formula; functional; remark; electronic reaction energy ΔE_r [eV]; Gibbs free energy of reaction at 200 °C and 1 bar partial pressure of each gas [eV]; Gibbs free energy of reaction at 300 °C and 1 bar partial pressure of each gas [eV]; Gibbs free energy of reaction at 400 °C and 1 bar partial pressure of each gas [eV]
gas–solid reaction WCl6(g) + 2 NH3(g) -> W(s) + N2(g) + 6 HCl(g); optB88-vdW//rev-vdW-DF2; this method missed its lab check, putting depositions too far uphill; 3.23; -0.05; -0.60; -1.16
the reaction MoBr4(g) + Si3H8(g) → MoSi2(s) + SiBr4(g) + 4 H2(g); rev-vdW-DF2; this method missed its lab check, putting depositions too far uphill; -4.14; -5.36; -5.58; -5.80